Simulation summary

1. a-(SnO2)0.57(ZnO)0.43: r2SCAN+rVV10 (remark: a learned potential made the glass) average BEC of O -2.07 e, average BEC of Sn 4.05 e, average BEC of Zn 2.20 e
2. a-Si0.68Al0.26Ca0.06O0.813N0.665: r2SCAN+rVV10 (remark: a learned potential made the glass) average BEC of Al 2.74 e, average BEC of Ca 2.47 e, average BEC of N -2.22 e, average BEC of O -1.91 e, average BEC of Si 3.17 e